Simulation summary

r2SCAN run on θ-CuAl2 (101)[010] symmetric tilt grain boundary with Si replacing Al, solute coverage 1.08 atoms/nm² (remark: not checked against measurements; a lower structure of the clean boundary exists) finished: segregation energy relative to the equivalent site in bulk CuAl2 (negative if bound), most stable site = -0.06 eV